At the r2SCANh level, RbLiO₂ (space group C2/m) shows a formation energy of -1.35 eV per atom.

According to r2SCAN+rVV10, K₂(SH)(SeH) (space group Pm) has a formation energy of -0.87 eV per atom.